r2SCAN meta-GGA predicts that Ag2 Li1 Se4 Ta1 (space group P222) has an energy per atom referenced to the P-42m atomic arrangement of 53.88 meV/atom.
BEEF-vdW predicts that Al2 Mg1 Se4 (space group P-42m) (P222 order) has an energy per atom referenced to the P-42m atomic arrangement of -0.001 meV/atom.